Al₆Ag₅ [Immm, No. 71] | PBEsol | lowest optical phonon at the zone centre (negative if imaginary) 59.42 cm⁻¹
BiNa₃Se₄ [Cmmm, No. 65] | PET-OMAD-S (machine-learned potential) | lowest optical phonon at the zone centre (negative if imaginary) 44.58 cm⁻¹
PSeCl [P2₁/m, No. 11] | vdW-DF2 | lowest optical phonon at the zone centre (negative if imaginary) -98.13 cm⁻¹ | onset of strong absorption (10 per μm) 1.850 eV | reflectance at 589 nm 40.97 % | refractive index at 589 nm 4.321 | extinction coefficient at 589 nm 0.983 | refractive index at 193 nm 0.765
Ag₂Ba₃P₄ [C2/m, No. 12] | PET-MAD-S 1.6 (machine-learned potential) | lowest optical phonon at the zone centre (negative if imaginary) 57.40 cm⁻¹
PbZnOTe [P63mc] | PBEsol | lowest optical phonon at the zone centre (negative if imaginary) 31.98 cm⁻¹ | mean electronic relative permittivity 10.45 | long-wavelength refractive index (mean over directions) 3.232
ZrCuN₂ [P3m1, No. 156] | HSE06 | lowest optical phonon at the zone centre (negative if imaginary) 80.14 cm⁻¹
Al₅In₃PAs₇ [R3m, No. 160] | MACE-MPA-0 (machine-learned potential) | lowest optical phonon at the zone centre (negative if imaginary) 26.60 cm⁻¹
Nb₂LiKSe₆ [R3, No. 146] | SevenNet-0 (machine-learned potential) | lowest optical phonon at the zone centre (negative if imaginary) 33.86 cm⁻¹
VCoGe [F-43m] | PET-OMat-S (machine-learned potential) | lowest optical phonon at the zone centre (negative if imaginary) 245.2 cm⁻¹
Ga₂Fe₆N [P4/mmm, No. 123] | SevenNet-l3i5 (machine-learned potential) | lowest optical phonon at the zone centre (negative if imaginary) -183.6 cm⁻¹
PbCaTeO₆ [P312, No. 149] | MACE-MPA-0 (machine-learned potential) | lowest optical phonon at the zone centre (negative if imaginary) 80.97 cm⁻¹
Sc₂NaAsO₆ [R3, No. 146] | SevenNet-0 (machine-learned potential) | lowest optical phonon at the zone centre (negative if imaginary) 132.4 cm⁻¹
Nb₅Ta₄ [I4/mmm, No. 139] | PBEsol | lowest optical phonon at the zone centre (negative if imaginary) 93.39 cm⁻¹
C₅H₅BrClN [Pca2₁, No. 29], P = 1.5 GPa | rVV10 | lowest optical phonon at the zone centre (negative if imaginary) 14.16 cm⁻¹
MgIrLi2 [F-43m] | PET-MAD-S 1.6 (machine-learned potential) | lowest optical phonon at the zone centre (negative if imaginary) 199.5 cm⁻¹
BaAgOH [P4/nmm, No. 129] | MACE-MPA-0 (machine-learned potential) | lowest optical phonon at the zone centre (negative if imaginary) -198.9 cm⁻¹
SnInNb₄C₂ [P6̄m2, No. 187] | HSE06 | lowest optical phonon at the zone centre (negative if imaginary) 72.18 cm⁻¹
ScInGaTiO6 [R3] | PET-OMat-S (machine-learned potential) | lowest optical phonon at the zone centre (negative if imaginary) 129.5 cm⁻¹
Hf2S3Se [Cm] | MACE-MPA-0+D3(BJ) (machine-learned potential) (remark: doubtful: it relaxed to a cell whose proportions differ from the given one's by over 8%) | lowest optical phonon at the zone centre (negative if imaginary) 62.51 cm⁻¹
C₇H₇N₅O₂S [P1̄, No. 2], P = 6 GPa | rVV10 | lowest optical phonon at the zone centre (negative if imaginary) 71.12 cm⁻¹
C₂H₄Sb₄ [Cc, No. 9], P = 1.5 GPa | rVV10 | lowest optical phonon at the zone centre (negative if imaginary) 50.79 cm⁻¹
WRu2Co [R-3m] | PET-OMat-S (machine-learned potential) | lowest optical phonon at the zone centre (negative if imaginary) 82.22 cm⁻¹
CuBaO₂ [Cmmm, No. 65] | PBEsol | lowest optical phonon at the zone centre (negative if imaginary) 67.04 cm⁻¹
CuLu₂O₄ [I4/mmm, No. 139] | SevenNet-l3i5 (machine-learned potential) | lowest optical phonon at the zone centre (negative if imaginary) 51.85 cm⁻¹